Calculated properties

The reaction O-TiCl3* + H2O → O-TiCl2(OH)* + HCl (co-reactant's ligand exchange; following O-H* + TiCl4 → O-TiCl3* + HCl; the grafted Ti is bonded to one O and one OH of the surface) on OH-terminated anatase TiO2(001) with 4.7 terminal OH groups per nm² (1.28 nm² cell) was studied in transition-state theory on HSE06-D3(BJ)//r²SCAN+rVV10 (remark: r2SCAN+rVV10 missed its lab check on barriers; a higher saddle may lie on the way; the barrier may be largely the molecule's release from another site), where its log10 of the rate constant of crossing the barrier in s⁻¹ (from the adsorbed state, 400 °C) equals 5.7.
Within transition-state theory on RPBE//r²SCAN+rVV10, the reaction BH2* → BH* + H* (decomposition of an adsorbed fragment; the group's H moves to a surface Si atom that is three or more bonds from its site, and its B atom bonds to a surface Ge atom that is bonded to its site) at the two atoms of one dimer (Ge-BH2 and Ge-H) on clean Si(001)-(2×1) apart from the reaction site (2.36 nm² cell) (remark: r2SCAN+rVV10 missed its lab check on barriers; a state with two lone dangling bonds may have a lower, spin-polarized form; the surface rearranged as it relaxed) is found to have a log10 of the rate constant of crossing the barrier in s⁻¹ (400 °C) of 2.0, a log10 of the rate constant of crossing the barrier in s⁻¹ (600 °C) of 4.5, a log10 of the rate constant of crossing the barrier in s⁻¹ (800 °C) of 6.1 and a log10 of the rate constant of crossing the barrier in s⁻¹ (1000 °C) of 7.2.